Simulation summary

| compound | system | method | remark | core-level O 1s binding-energy shift (relative to O bonded to C in gaseous CO2, after adding the adsorbate-free surface's work function) [eV] | initial-state part of the O 1s shift (relative to O bonded to C in gaseous CO2, after adding the adsorbate-free surface's work function) [eV] | final-state (screening) part of the O 1s shift (relative to O bonded to C in gaseous CO2, after adding the adsorbate-free surface's work function) [eV] |
|---|---|---|---|---|---|---|
| adsorbate-free W(110) | O atom (bonded to C, and to W of the surface) of intact adsorbed CO2, coverage 0.88 per nm² | r2SCAN ΔSCF on r2SCAN+rVV10 geometries | not checked against measurements; at best metastable, as a reacted form is lower | -5.87 | -0.99 | -4.88 |